DFT results

adlayer of TaCp on Al-terminated Al3Ta(110), 1.4 nm² surface supercell by RPBE//rev-vdW-DF2 (remark: not checked against measurements; lies above a mixture of thinner and denser layers in rev-vdW-DF2) -> E<sub>form</sub> per adsorbate (mean, 2.2 nm⁻², reference states Ta(s), CH<sub>4</sub>(g), H<sub>2</sub>(g)) 6.00 eV, E<sub>form</sub> per adsorbate (mean, 3.6 nm⁻², reference states Ta(s), CH<sub>4</sub>(g), H<sub>2</sub>(g)) 6.49 eV
amorphous Al<sub>2</sub>O<sub>3</sub> with 7.2 OH per 100 Å² of surface, reaction O-H* + MoO2Cl2 → O-MoO2Cl* + HCl at a full inhibitor layer of trichloro(propyl)silane (bound by Si(nPr)Cl3 + H* → SiC3H7Cl2* + HCl; 2.7 per nm²), less one molecule per cell,, A = 1.11 nm², P = 10 Pa by transition-state theory on r2SCAN+rVV10 (remark: not checked against measurements; one patch of a glass that a learned potential made; the slab has a lower form; with estimated vibrations) -> Arrhenius activation energy for desorption of the gaseous product at 400 °C 0.52 eV, log₁₀ of the Arrhenius prefactor for desorption of the gaseous reaction product, in s⁻¹, at 400 °C 16.1, base-10 logarithm of the product desorption rate constant in s⁻¹ at 400 °C 12.2
bare, unpassivated (001) surface of the C54 polymorph of TiSi<sub>2</sub>, surface Ti atom (bonded to H and 7 Si, and to N and Si of the adsorbate; 0.1 Å above the adsorbate-free surface's top heavy atom) beside reacted trisilylamine (split into H8NSi3 (on Si and Ti) and H (on Si and Ti)), surface coverage 0.64 nm⁻² by PBEsol ΔSCF on r2SCAN+rVV10 geometries (remark: its lab check passed, but had no case like this; the thin slab distorts; the surface is metastable, as it has a lower form; other products may be lower) -> Ti 2p3/2 BE shift from the substrate signal 0.60 eV
elemental ruthenium (Ru) in P6<sub>3</sub>/mmc, #194, under uniaxial tension along [10-11], all other stress components relaxed by r2SCAN meta-GGA -> volume change at 10.6% tensile strain 4.7 %, volume change at 11.2% tensile strain 4.5 %, volume change at 12.5% tensile strain -1.5 %